With DD-PBE0 on HSE06 geometries, we obtain for a complex of Zr-site Mg and O-site C (MgZr–CO) in monoclinic ZrO2 (P21/c) (charge -1, spin 1/2, on the O site with 3 Zr at a mean 2.09 Å, about C1 symmetry, nucleus: O with 3 Zr at 2.04 to 2.13 Å, 2.81 Å from the atom with the most spin) (remark: this charge is never the stable one; the sign means little, as η is near 1) a ¹⁷O quadrupole coupling constant of 0.84 MHz.
With DD-PBE0 on HSE06 geometries, we obtain for a complex of Hf-site Lu and O-site C (LuHf–CO) in monoclinic HfO2 (charge 0, spin 1/2, on the O site with 3 Hf at a mean 2.08 Å, about C1 symmetry, nucleus: O with 3 Hf at 2.04 to 2.13 Å, 2.72 Å from the atom with the most spin) (remark: the sign means little, as η is near 1) a ¹⁷O quadrupole coupling constant of -0.74 MHz.
With DD-PBE0 on HSE06 geometries, we obtain for Os on Al's site in alpha-Al2O3 (R-3c) (charge +1, spin 1, about C1 symmetry, nucleus: O with 3 Al at 1.85 to 2.00 Å and 1 Os at 1.99 Å, 1.99 Å from the atom with the most spin) (remark: not fully relaxed; the sign means little, as η is near 1) a ¹⁷O quadrupole coupling constant of 3.95 MHz.